Calculated properties

With HSE06 hybrid DFT, we obtain for monoclinic BaCaAl4O8 in Pm, #6 a calculated VBM–CBM gap of 6.0 eV.
With DD-r2SCANH, we obtain for monoclinic TiCl2 in Cm, #8 a calculated VBM–CBM gap of 1.4 eV.
With HSE06 hybrid DFT, we obtain for the tetragonal Sn2HgBi2(100) surface in P4/mbm, #127 (8.6 Å thick) a calculated VBM–CBM gap of 0.0 eV.
Calculations on the tetragonal Sc3Ir2Zn(101) surface in P4/mmm, #123 (6.1 Å thick) with HSE12 yield a calculated VBM–CBM gap of 0.0 eV.
With HSE06 hybrid DFT, we obtain for Cu2ZnGeS2TeSe in P1 a calculated VBM–CBM gap of 1.1 eV.
Calculations on a (001) film of Nb2VC2 (about 11 Å thick (on the ordered crystal's own axes), with Cr for the outermost V) with HSE06 hybrid DFT yield a calculated VBM–CBM gap of 0.0 eV.
With HSE06 hybrid DFT, we obtain for the (110) surface of FeCoSb4 in P2/m (8.4 Å film) a calculated VBM–CBM gap of 0.0 eV.
Calculations on the orthorhombic MgCdZnS3(100) surface in Imm2, #44 (7.9 Å thick) with DFT (PBEsol) yield a calculated VBM–CBM gap of 2.2 eV.